DFT results

Calculations on a nearest-neighbor N_O–N_O pair in anatase titania (charge +1, spin 1/2, about Cs symmetry, nucleus: Ti with 4 O at 1.88 to 1.93 Å and 2 N at 1.93 to 2.09 Å, 2.09 Å from the atom with the most spin) with HSE06 (remark: not checked against measurements; this charge is never the stable one) yield a ⁴⁷Ti quadrupolar coupling constant of 37.9 MHz and a quadrupole asymmetry parameter of 0.82.